{"formula": "amorphous InGaZnO4 (cooled at 270 K/ps)", "case": "O atom (bonded to 2 In, 1 Ga and 1 Zn at 2.04 to 2.16 Å), defect-free, quenched sample 1", "xc": "HSE06 on r²SCAN geometries", "remark": "such values missed their lab check; a learned potential made the glass", "¹⁷O quadrupole coupling constant (C_Q) [MHz]": -1.84}